Calculated properties

CsRbPdCuCl6 in I-4m2 was studied in HSE06, where its formation energy per atom equals -1.2 eV per atom.

cesium silver bromide (Cs3AgBr2) in I4/mmm was studied in r²SCAN, where its formation energy per atom equals -1.3 eV per atom.